Computed values

| compound | space group | theory | remark | magnetic moment [Bohr magnetons per atom] | observed |
|---|---|---|---|---|---|
| CaBi2ZrS6 | C2/m | r2SCAN | - | 0.00 | - |
| CaFeCuAs2 | P3m1 | r2SCAN | - | 0.00 | - |
| Fe2TiO4 | P2/c | r2SCAN+U | - | 0.00 | Fe2TiO4 (ulvöspinel, Fd-3m): saturation moment per atom = 0.029 μB (in a saturating field, approximate; weak net moment of a nominal antiferromagnet) |
| Ta14NbRh | Cmmm | r2SCAN | - | 0.00 | - |
| Mg2FeInMo2O8 | Imm2 | r2SCAN+U | - | 0.00 | - |
| Ag3InHfO5 | P2/c | r2SCAN | - | 0.00 | - |
| Fe4S3 | P4/nmm | r2SCAN+rVV10 | - | 0.00 | - |
| BaMnGa3 | Pm-3m | SCAN | - | 0.00 | - |
| VAg2As2 | P-4m2 | r2SCAN+rVV10 | the magnetic order is undecided | 0.20 | - |
| Pt4Ge5 | P2_1/m | r2SCAN | - | 0.00 | - |
| YRu3P4 | P2_1/c | r2SCAN+rVV10 | - | 0.00 | - |
| MgTaO | R-3m | r2SCAN | - | 0.00 | - |
| La3MoO6 | P2_1/m | r2SCAN | - | 0.00 | - |
| Nb7C2 | Pmn2_1 | r2SCAN | - | 0.00 | - |
| Cu2HfO3 | P4/nmm | r2SCAN | - | 0.00 | - |
| BiCu(CO3)2 | P2_1 | r2SCAN | - | 0.00 | - |
| BaSr5As3 | P-1 | r2SCAN | the magnetic order is undecided | 0.07 | - |
| Hf3FeCo2N | P4mm | r2SCAN | the magnetic order is undecided | 0.00 | - |
| Cs5Ag5ZnAs4 | P2_1/m | r2SCAN+rVV10 | - | 0.00 | - |
| V4Si4O13 | P-1 | r2SCAN+U | - | 0.00 | - |
| GaNbMoO7 | R3 | r2SCAN+rVV10 | - | 0.00 | - |
| MgBeSe2 | I-42d | r2SCAN | - | 0.00 | - |
| Ni2MoSe5 | P3m1 | r2SCAN+rVV10 | the magnetic order is undecided | 0.01 | - |
| KNaBaSrIr6Ge6 | Pmm2 | r2SCAN | - | 0.00 | - |
| K2LiSb3O9 | C2/c | r2SCAN | - | 0.00 | - |
| Fe3Ge2 | R-3m | r2SCAN | - | 0.00 | Fe1.5Ge (alloy, Ni2In type, P63/mmc): saturation moment per atom = 0.84 μB |
| Suzuki phase Li6MgF8 | - | r2SCAN | - | 0.00 | - |
| V6FeSn | Pm-3 | r2SCAN | - | 0.00 | - |
| Co2PtSn | I-4m2 | r2SCAN | the magnetic order is undecided | 0.00 | - |
| ordered In0.5Al0.5Te | P3m1 | optB86b-vdW | - | 0.00 | - |
| YMnO2(BO3) | P212121 | r2SCAN+U | - | 0.00 | - |
| LuGa4 | I4/mmm | r2SCAN | - | 0.00 | - |